DFT results

Calculations on Ga2AlP3 in P63mc with r2SCAN yield a formation energy per atom of -0.59 eV atom⁻¹. With r2SCAN, we obtain for Ba2SbTaO6 in R-3 (remark: doubtful: it includes the strain energy of another functional's geometry) a formation energy per atom of -2.75 eV atom⁻¹.